{"formula": "acid attack by aqueous H3O⁺ on the silicon nitride model cluster Si(NHSiH3)2(NH2)-NH2 with hydrolysis of its Si–N bond", "case": "microsolvated by 3 extra waters, 1 mol/L etchant, associative route", "xc": "r²SCAN-D4/SMD//B3LYP-D4", "remark": "this method missed its lab check; the vibrations don't confirm a saddle; ωB97M-V's Si-N barriers are far below those from measured etch rates", "ΔG‡ at 25 °C (maximum rise in G from the reactants or any prior minimum) [kJ mol⁻¹]": 25.4, "log10 of the per-bond transition state theory rate in s⁻¹ at 25 °C in 1 M etchant": 8.4}
{"formula": "SiH(GeH3)F-H + OH⁻ (aqueous Si-H cleavage, SiGe cluster model)", "case": "microsolvated by 3 extra waters, 1 mol/L etchant, associative route", "xc": "r²SCAN-D4/SMD//B3LYP-D4", "remark": "this method missed its lab check; rough, as its top isn't a saddle", "ΔG‡ at 25 °C (maximum rise in G from the reactants or any prior minimum) [kJ mol⁻¹]": 40.2, "log10 of the per-bond transition state theory rate in s⁻¹ at 25 °C in 1 M etchant": 5.8}